Simulation summary

With RPBE on rescaled r2SCAN geometries, we obtain for a free-standing (110) nanofilm (thickness 1.12 nm) of W (tungsten) [Im-3m, No. 229] (5 atomic layers, with 7 F atoms/nm² adsorbed in an ordered layer on the top face) (remark: this method missed its lab check on elements' work functions) a (Φ_top + Φ_bottom)/2 of 4.83 eV.

With PBEsol on r2SCAN+rVV10 geometries, we obtain for a free-standing (110) film of 6 cation layers cut from rutile (P42/mnm) TiO2 (2×1 cell, bare, doped with 1 N for O and 1 F for O per 38 Å² cell, dopants in the outermost cation layer) (remark: not checked against measurements) a N solution energy with HF and NH3 as sources and H2O as sink of 1.059 eV per N and a vacuum-level step change ΔΔE_vac (doped minus undoped, dopant side minus opposite side) of -0.25 eV.

Calculations on an O atom (bonded to 2 In and 1 Ga at 1.84 to 2.10 Å) in amorphous indium gallium zinc oxide with an atomic ratio of In:Ga:Zn = 2:3:1 (defect-free, quenched sample 7) with r2SCAN meta-GGA (remark: such values missed their lab check; a learned potential made the glass) yield a ¹⁷O quadrupole coupling C_Q (eQV_zz/h) of 3.97 MHz and an EFG tensor asymmetry of 0.37.

With rev-vdW-DF2, we obtain for SiCl4 adsorbed on Si-terminated C54-TiSi2(111) precovered with 5.9 I per nm² (1.36 nm² cell) (remark: the layer has a lower arrangement that the search missed) a Bader charge on the adsorbate (net) of -0.04 e, an adsorbate-induced work function change of -0.05 eV and a highest adsorbate normal-mode frequency (harmonic approximation) of 589 cm⁻¹.

Calculations on Cu_{i}-C_{O} in alpha-alumina (charge 0, spin 1/2, about C1 symmetry, nucleus: Cu with 1 C at 1.91 Å, 5 O at 2.04 to 2.10 Å and 2 Al at 2.21 to 2.23 Å, part of the defect and with the most spin) with PBEsol on HSE06 geometries (remark: transition-metal guests' couplings missed their lab check; much of the isotropic part may be the PAW potential's error; the orbital term is left out, and may be large) yield an isotropic hyperfine coupling constant a_iso for ⁶³Cu of 560 MHz.

Calculations on Ta on Mg's site in Mg3CdTe4 [P-43m] (an ordered alloy) with r2SCAN+rVV10 (remark: the spin is unsure) yield a Ta site-projected magnetic moment inside the PAW augmentation sphere, defect charge +1 of 1.33 μ_B, a Ta site-projected magnetic moment inside the PAW augmentation sphere, defect charge 0 of 1.74 μ_B and a Ta site-projected magnetic moment inside the PAW augmentation sphere, defect charge -1 of 1.32 μ_B.

Calculations on the recoil ejection of N from the surface of initially bare Cu(111), then modified (added N: 4.6 per nm²) (kick along the outward normal to the N atom, which has 4 N-Cu bonds to the surface and lies 0.03 Å below the highest atom, 0.66 nm² cell at 0 K, one trajectory after a recoil of 5.551 eV) with r2SCAN molecular dynamics yield a normal kinetic energy of the N atom at 6.31 fs of 4.66 eV, a normal kinetic energy of the N atom at 13.8 fs of 2.65 eV, a normal kinetic energy of the N atom at 24.16 fs of 1.34 eV, a normal kinetic energy of the N atom at 35.41 fs of 0.87 eV, a normal kinetic energy of the N atom at 51.41 fs of 0.61 eV and a normal kinetic energy of the N atom at 71.06 fs of 0.50 eV.

Calculations on N_{As}-Mg_{Ga} in GaAs (gallium arsenide) (charge -1, C3v symmetry, local vibrational mode: the 3rd highest of 3) with HSE06 at r2SCAN's lattice yield an ω_harm (64-site cell, 1 k-point) of 312 cm⁻¹.

With PBEsol on HSE06 geometries, we obtain for S_{O}-N_{O} in quartz (silica) [P3221, No. 154] (charge 0, spin 1/2, about C1 symmetry, nucleus: Si with 2 O at 1.61 to 1.62 Å, 1 N at 1.68 Å and 1 S at 2.09 Å, 1.68 Å from the atom with the most spin) (remark: the isotropic part lacks core polarization) a ²⁹Si isotropic hyperfine coupling constant of 30.6 MHz and an axial component b of the ²⁹Si hyperfine tensor (A∥ = a + 2b) of -0.93 MHz.

With RPBE//rev-vdW-DF2, we obtain for the SiH2Cl2 adsorbate on a tetragonal WSi2(112) slab with Si termination and a pre-existing W adlayer of 18.5 atoms nm⁻² (1.24 nm² cell) (remark: the same calculation in rev-vdW-DF2 missed its lab check on clean surfaces; the surface itself rearranges; an adsorbed state may be short-lived; it may split as it lands; the layer is metastable) a ΔE_ads (negative for stable adsorption) of -2.82 eV.

With RPBE-D3//r2SCAN+rVV10, we obtain for AlMe2(OiPr) adsorbed on 4H-SiC(0001), with one H on each top Si atom (coverage 1.02 per nm², intact) (remark: not checked against measurements; counts from the monomer, though the vapour can be largely dimers) a binding energy to the surface (negative if bound) of -0.50 eV.

With DLPNO-CCSD(T)/CBS//B3LYP-D4 plus ωB97M-V/SMD solvation, we obtain for aqueous Si–Si hydrolysis of the silicon model cluster SiH2(SiH3)–SiH3 (1 further explicit water, in pure water, direct path with no adduct) (remark: this method missed its lab check) a relative Gibbs energy of the pre-reactive complex (25 °C, separated reactants as zero) of 22.0 kJ/mol, a Gibbs energy of the transition state relative to the separated reactants (Si-O forming, Si-Si breaking and H transfer, 25 °C) of 172.7 kJ/mol and a ΔGPC relative to isolated reactants (T = 25 °C) of -36.2 kJ/mol.

Calculations on the reaction O3* → O2* + O* on Ni(111) with rev-vdW-DF2 (remark: this method missed its lab check; a stray imaginary mode, so a lower structure may lie near; it probably has a faster way to split; no saddle, as the path falls straight to the products; further bonds break past the saddle) yield a maximum energy along the proposed reaction path, relative to the adsorbed reactant of 0.00 eV.

With r2SCAN+rVV10 on r2SCAN geometries, we obtain for cleavage along the (111) plane of InSb (indium antimonide) [F-43m, No. 216] (with a stepped cut in a cell of 9.27 × 9.27 Å at 60°) (remark: not checked against measurements; may depend on the slab's thickness) a relaxed work of separation W_sep for the lowest-energy structure found with r2SCAN (both surfaces combined) of 1.241 J/m^2.

Calculations on gaseous PH(CF3) (name: hydrido(trifluoromethyl)phosphorus) with binary-encounter-Bethe (BEB) theory on G0W0 levels//ωB97X-D3(BJ) (remark: not checked against measurements) yield an electron energy at the ionization cross section maximum of 95 eV.

With r2SCAN ΔSCF on r2SCAN+rVV10 geometries, we obtain for a Ni atom (in C3NiO3; bonded to 3 C, and to 3 Al of the surface) of the adsorbed product of the step Ni(CO)4 → Ni(CO)3* + CO* on clean Al(111) (coverage 0.91 per nm²) (remark: not checked against measurements; the product may have lower forms; less sure for a transition metal in a compound) a work-function-corrected Ni 2p3/2 binding energy shift vs. Ni with 4 bonded C neighbours in Ni(CO)4 vapour (Φ of the adsorbate-free surface added) of -2.79 eV, an initial-state Ni 2p3/2 binding energy shift (vs. Ni bound to 4 C in gaseous Ni(CO)4, work function of the adsorbate-free surface added) of -0.24 eV and a final-state (FS) term of the Ni 2p3/2 CLS (ref. Ni bound to 4 C in Ni(CO)4 gas, adsorbate-free surface WF added) of -2.55 eV.

With r2SCAN meta-GGA, we obtain for a Zn atom (bonded to 4 O; 3.51 Å from the defect) at an O vacancy holding one H (charge -1; as H on metal; the missing O was bonded to 1 In and 3 Zn; nearest metals Zn at 1.5 Å, Zn at 1.9 Å, In at 2.2 Å, Zn at 2.7 Å and Zn at 2.9 Å) in a-InZnO (In:Zn = 1:3) (remark: such values missed their lab check; a learned potential made the glass; it may ionize in a larger cell; metals trap two of the electrons, and in HSE06 such forms are almost never as stable as charge +1) a ⁶⁷Zn quadrupole coupling constant (C_Q) of 18.3 MHz and an EFG tensor asymmetry of 0.60.

Calculations on W_{Hf}-Si_{Hf} in m-hafnium oxide (net spin 1 μB at charge -1 and 2 μB at charge -2, in a metastable form at charge -2) with HISS (remark: may be a broken-symmetry spin state; the host also self-traps holes; such values missed their lab check) yield an emission FWHM at 0 K for hole capture in charge state -2 of 0.64 eV.

With PBEsol ΔSCF on HSE06 geometries, we obtain for a Si atom (bonded to 2 Si at 2.34 to 2.38 Å and 1 Ge at 2.40 Å; 0.0 Å from the defect's centre; 0.3 Å into the Si0.75Ge0.25 from the interface) at a Si dangling bond (backed by two Si and one Ge) (charge -1; 0.3 Å into the Si0.75Ge0.25 from the interface) in a stack of nitrided SiO2 on Si0.75Ge0.25(110) strained to Si (remark: atoms' shifts narrowly missed their lab check; one small model of the interface; the frozen core made Si's shifts 12% too large in test molecules) a shift in the silicon 2p core-electron binding energy from its mean inside the pristine Si0.75Ge0.25 of -1.28 eV, a Si 2p initial-state shift with respect to the average binding energy in the interior of the Si0.75Ge0.25 without the defect of -1.35 eV and a ΔEB(Si 2p), final-state component, referred to the average line inside the Si0.75Ge0.25 in the defect-free structure of 0.07 eV.

Calculations on F⁻-assisted H2O2 oxidation of the Si–H bond in Si(OH)3-H in water (3 further explicit waters, etchant at 1 mol/L, its parts already together, multistep oxidation) with DLPNO-CCSD(T)/CBS//B3LYP-D4 plus ωB97M-V/SMD solvation (remark: this method missed its lab check) yield an activation free energy at 25 °C (largest rise from the reactants or any earlier minimum) of 90.3 kJ/mol and a log10 k (Eyring, per bond, k in s⁻¹, 25 °C, 1 M preassociated etchant) of -3.0.

With r2SCAN meta-GGA, we obtain for an O atom (bonded to 1 Ga and 3 Zn; 3.29 Å from the defect) at an O vacancy holding one H (charge -1; as H on metal; the missing O was bonded to 1 Ga and 3 Zn; nearest metals Zn at 1.9 Å, Zn at 2.0 Å, Ga at 2.1 Å, Zn at 2.7 Å and Ga at 2.8 Å) in amorphous indium gallium zinc oxide with an atomic ratio of In:Ga:Zn = 1:3:6 (remark: such values missed their lab check; a learned potential made the glass; metals trap two of the electrons, and in HSE06 such forms are almost never as stable as charge +1) a ¹⁷O quadrupole coupling C_Q (eQV_zz/h) of 2.38 MHz and an EFG tensor asymmetry of 0.80.

With r2SCAN meta-GGA, we obtain for C_{i}-Al_{Si} in Si (silicon) (net spin 1 μB at charge 0 and 0 μB at charge -1, in a metastable form at charge 0) (remark: such energies were too low in their lab check) a vertical photoluminescence energy for electron capture at charge 0 of 0.25 eV, an E_opt (vertical), electron photoionization to the conduction band from charge -1 of 0.42 eV, a vertical emission energy for radiative hole capture at charge state -1 of 0.36 eV and a vertical photoionisation energy for hole release from charge state 0 of 0.52 eV.

With r2SCAN meta-GGA, we obtain for Ge on Al's site next to a vacancy of N in wurtzite AlN [P63mc] (net spin 0 μB at charge 0 and 1 μB at charge -1, in a metastable form at charge 0) (remark: one charge is never the lowest (negative U); such values missed their lab check) a relaxation energy in charge state 0, from the equilibrium geometry of charge state -1 of 0.77 eV, a dimensionless Huang–Rhys coupling constant S for the defect relaxing in charge state 0 from its charge -1 geometry of 15, an effective phonon energy at charge 0, 0/-1 configuration coordinate of 44 meV, a relaxation energy in charge state -1, from the equilibrium geometry of charge state 0 of 0.77 eV, a dimensionless Huang–Rhys coupling constant S for the defect relaxing in charge state -1 from its charge 0 geometry of 14 and an effective phonon energy at charge -1, 0/-1 configuration coordinate of 46 meV.

Calculations on gaseous Mg(OH)(OtBu) (name: (tert-butoxo)(hydroxo)magnesium) with binary-encounter-Bethe (BEB) theory on G0W0 levels//ωB97X-D3(BJ) (remark: not checked against measurements) yield a Maxwellian EII rate coefficient at kT_e = 2 eV of 4.2e-16 m³/s, a Maxwellian EII rate coefficient at kT_e = 3 eV of 3.6e-15 m³/s, a Maxwellian EII rate coefficient at kT_e = 5 eV of 2.4e-14 m³/s and a Maxwellian EII rate coefficient at kT_e = 10 eV of 1.3e-13 m³/s.